DFT results

ordered Na0.25Li0.75O (Cm) by RPA@r²SCAN (remark: doubtful: the cell and its end members may not have kept one structure) => energy of mixing ΔE_mix (reference states: LiO and NaO, both in space group C2/m) 59.87 meV per atom